DFT results

* lone N ad-atom on Ru(10-10): DFT-PBEsol nearest-neighbor Ru distance at the saddle point of the minimum-barrier hop 1.85 Å, height above the topmost atom of the clean surface at the saddle point of the lowest-barrier hop 0.98 Å, net Bader charge at the saddle point of the lowest-energy hopping path -0.77 e, magnitude of the adatom's Hirshfeld magnetic moment (spin only) at the easiest hop's transition state 0.00 Bohr magnetons